r2SCAN run on monoclinic HfO₂, Sn dopant on a Hf site next to a Zr dopant on a Hf site (SnHf–ZrHf), defect charge of -2 (remark: such values missed their lab check, which had only other elements) finished: Hf 4f binding energy shift relative to defect-free bulk in the initial-state approximation (single atom 3.1 Å from the defect centre) = -0.46 eV
PBEsol run on Pt (space group Fm-3m), Mg on Pt's site at the 1/2⟨110⟩ 60° dislocation, Burgers vector 1/2⟨110⟩, line along ⟨110⟩, glide plane (111), one defect per 8.3 Å of line finished: nearest-neighbor distance of Mg in the bulk = 2.74 Å, Löwdin atomic charge on Mg (bulk) = 1.15 e
r2SCAN run on hexagonal Pd₂Si (space group P-62m), Fe₂P prototype, fully relaxed shear in the (01-10)[0001] slip system finished: ρv² of the slowest elastic wave under 7% shear strain = 17.9 GPa
r²SCAN+rVV10 run on pristine GaN(11-20), reaction B(C2H5)3(g) → B(C2H5)2* + C2H5* (dissociative adsorption; B(C2H5)2 goes to the N atom and C2H5 to the Ga atom) at two bonded surface atoms (bare Ga and bare N), simulation cell of area 1.14 nm² (remark: charges from the smooth valence density) finished: effective Bader charge at the TS geometry of the N atom taking part in the reaction = -1.79 e, effective Bader charge at the TS geometry of the Ga atom taking part in the reaction = 1.59 e, effective Bader charge at the TS geometry of the B atom taking part in the reaction = 1.94 e, effective Bader charge at the TS geometry of the C atom taking part in the reaction = -0.48 e
LC-ωPBE-D3(BJ)/SMD//B3LYP-D4 run on reaction HCl + Ti(OH)(OSiH₃)₃ → SiH₃(OH) + TiCl(OH)(OSiH₃)₂ in aqueous solution, pure water as a continuum only, non-dissociated solutes at 1 mol/L (remark: checked against only a few measurements) finished: ΔG at 25 °C = -14.0 kJ/mol
HSE06 run on GaAs, C dopant on an As site next to an As vacancy (CAs–VAs), total spin moment of 1 μB in the +1 charge state and 0 μB in the 0 charge state (remark: one charge is never the lowest (negative U); such energies were too low in their lab check) finished: vertical emission energy for radiative capture of an electron by the defect in charge state +1 = 0.58 eV, vertical photoionisation energy for hole release from charge state +1 = 0.77 eV
HSE06 on r²SCAN+rVV10 geometries run on rock salt AlN with Be on 8.33% of the cation sites and Ge on 8.33% of the cation sites, stress-free, one quasi-random Al40Be4Ge4N48 cell (remark: this method missed its lab check) finished: calculated electronic band gap (counting any defect levels) = 4.28 eV
r2SCAN run on tetragonal CuAl₂ (space group I4/mcm), freestanding 3.11 nm thick membrane with (110) surface orientation, made, 29 atomic planes, both surfaces truncated at the Al plane 1.35 Å above the next Al plane, ordered array of 4.9 N adatoms per nm² on the upper surface (remark: not checked against measurements) finished: [E(slab + n N) − E(slab) − (n/2) E(N₂)]/n without ZPE = -0.91 eV
LDA run on a bilayer of GaSe-type Ga2SeTe (Se-Ga-Ga-Te from the bottom) on ZrSe2 sliding from AbC AccA to AbC BaaB stacking, sites lettered from the bottom, anions in capitals, strained to a common lattice (remark: not checked against measurements) finished: lattice constant = 3.789 Å
HSE06-D3(BJ) on r²SCAN+rVV10 geometries run on one hydrogen atom on free-standing single-layer hexagonal BN containing a single nitrogen vacancy, the defect, once relaxed, is different on its two sides, one of which is termed upper (remark: r2SCAN+rVV10 missed the one such barrier measured; partly strain, at r2SCAN+rVV10's lattice constant) finished: TS energy for crossing the sheet (free-atom reference) = -2.24 eV, relative energy at the transition state for passing through the sheet (reference ½ H₂) = 0.02 eV, TS energy for passing through the layer relative to the pristine-layer adatom = -2.21 eV
HSE06 on r²SCAN geometries run on amorphous In-Ga-Zn oxide (In:Ga:Zn = 3:2:1), In atom (bonded to 6 O; 2.60 Å from the defect) at interstitial H (charge +1; as a hydroxyl; nearest metals In at 2.4 Å, In at 2.6 Å, Ga at 3.0 Å, In at 3.1 Å and In at 3.3 Å) (remark: such values missed their lab check, which had only other elements; a learned potential made the glass) finished: C_Q(¹¹⁵In) = -180 MHz
RPBE ΔSCF on r²SCAN+rVV10 geometries run on bare C54-phase TiSi₂(001), surface Si atom (bonded to 3 Si and 4 Ti, and to C of the adsorbate; level with the adsorbate-free surface's top heavy atom) beside intact adsorbed HCHO, areal coverage of 0.64 per square nanometer (remark: its lab check passed, but had no case like this; the thin slab distorts; the surface is metastable, as it has a lower form) finished: binding energy of the Si 2p3/2 photoemission line (zero at the Fermi level, calibrated using one measured line) = 99.37 eV, Si 2p3/2 BE shift from the substrate signal = 0.29 eV
r2SCAN run on amorphous mixed oxide of indium, gallium and zinc in the atomic proportions 5:1:6, O atom (bonded to 3 In; to 4 In without the defect; 3.79 Å from the defect) at interstitial H (charge +1; as a hydroxyl; nearest metals In at 2.6 Å, In at 2.6 Å, Zn at 2.7 Å, Zn at 2.7 Å and In at 3.0 Å) (remark: such values missed their lab check; a learned potential made the glass) finished: electric quadrupole coupling constant C_Q of the O-17 nucleus = 4.25 MHz, η (EFG) = 0.67
PBEsol run on (Sb, N) co-doped anatase TiO₂ (1 Sb_Ti + 1 N_O in 16 f.u.), zero-stress geometry in Pm, lowest-energy atomic arrangement found, directions of the perfect anatase cell, taking a ≤ b (remark: not checked against measurements; includes local shifts around the defects) finished: average a-axis polar displacement of titanium atoms = 0.000 Å, average Ti polar off-centering along b = 0.001 Å, mean polar displacement Δ_Ti along c = 0.009 Å, ionic polarization P_ion (nominal charges) = 1.5 μC/cm²
r²SCAN ΔSCF on r²SCAN+rVV10 geometries run on bare TiO₂ anatase (101) surface, surface Ti atom (bonded to 5 O, and to F of the adsorbate; 0.8 Å below the adsorbate-free surface's top heavy atom; one of 2 alike) beside intact adsorbed hexafluorobutadiene, areal coverage of 0.86 per square nanometer (remark: its lab check passed, but had no case like this; at best metastable, as a reacted form is lower; less sure for a transition metal in a compound) finished: initial-state part of BE(Ti 2p3/2) − BE(substrate Ti 2p3/2) = -0.31 eV
DD-PBE0 on HSE06 geometries run on ordered Hf₀.₅Zr₀.₅O₂ (space group Pc), Ga dopant on a Hf site next to a W dopant on a Hf site (GaHf–WHf), polar orthorhombic phase, Hf and Zr in alternate (001) planes, charge 0, spin 1/2, about C1 symmetry, nucleus: Ga with 6 O at 1.93 to 2.25 Å, part of the defect, 3.71 Å from the atom with the most spin (remark: the isotropic part lacks core polarization) finished: ⁶⁹Ga isotropic hyperfine coupling = -0.74 MHz, dipolar hyperfine coupling T(⁶⁹Ga) (A∥ = A_iso + 2T) = 0.32 MHz
r²SCAN+rVV10 run on H-passivated 4H-SiC(0001), one H on each outermost Si, after 6.1 HCl per nm² have been taken up, cell area 0.98 nm² (remark: a rebuilt layer, which a real surface needn't reach; on the hexagonally stacked one of this polytype's two terraces) finished: mean Bader charge after the modification, lifted surface C bonded to 1 H of the added atoms = -1.83 e
ωB97M-V/SMD//B3LYP-D4 with no outer waters run on equilibrium between [La(C₃H₂O₄)(H₂O)₈]⁺ + C₃H₂O₄²⁻ and [La(C₃H₂O₄)₂(H₂O)₇]⁻ + H₂O in water, ligand, in any protonation state: malonate (remark: this method missed its lab check; the method's mean absolute error on like measurements is 9.3 log units) finished: log10 K_assoc at T = 25 °C = 7.6, standard free energy of reaction (ΔG°_r, 25 °C) = -43.3 kJ/mol
r2SCAN run on amorphous mixed oxide of indium, gallium and zinc in the atomic proportions 1:4:1, In atom (with a share of the trapped electrons; neighbours O at 2.17, 2.19, 2.29 and 2.32 Å; nearest metal Zn at 2.57 Å; 4.3 Å from the defect) at interstitial H (charge -1; as a hydroxyl; nearest metals Zn at 2.3 Å, Ga at 2.3 Å, In at 2.5 Å, Ga at 2.8 Å and Ga at 3.0 Å) (remark: a learned potential made the glass; metals trap two of the electrons, and in HSE06 such forms are almost never as stable as charge +1) finished: gain ΔN_s in sphere-integrated s-state occupation, referenced to the same atom in the defect-free system = 0.19
PBEsol run on wurtzite GaN with Mg on 8.33% of the cation sites and Sn on 8.33% of the cation sites, stress-free, one quasi-random Ga40Mg4Sn4N48 cell, uniform polarization reversal through the layered hexagonal structure (remark: the same calculation in r2SCAN+rVV10 missed its lab check; real films switch at far lower fields) finished: homogeneous-switching coercive field from the path's steepest slope, forward = 34.5 MV/cm, backward-switching intrinsic E_c, from the steepest gradient of the energy–polarization path = 33.3 MV/cm
r²SCAN-D4//ωB97X-D3(BJ) run on gas-phase dissociation PMe2(NiPr2) → PMe2 + NiPr2 (remark: not checked against measurements) finished: dissociation energy at 0 K = 2.56 eV
HSE06 run on clausthalite (PbSe), Mg dopant on a Pb site (MgPb) finished: nearest-neighbour Mg–Se distance, charge state 0 = 2.79 Å, Mg displacement from the ideal lattice site, charge state 0 = 0.00 Å
HSE06 on r²SCAN geometries run on amorphous InGaO_x (In/Ga = 3/1), Ga atom (bonded to 5 O at 1.90 to 2.07 Å), quenched, defect-free, sample ID 8 (remark: such values missed their lab check; a learned potential made the glass) finished: gallium-71 quadrupolar coupling C_Q = -13.0 MHz
CCSD(T)//ωB97X-D3(BJ) run on gas-phase ion-pair formation e⁻ + ZrCl2(OiPr) → ZrCl(OiPr)⁺ + Cl⁻ + e⁻ (remark: not checked against measurements) finished: thermochemical reaction threshold ΔE(0 K) = 8.20 eV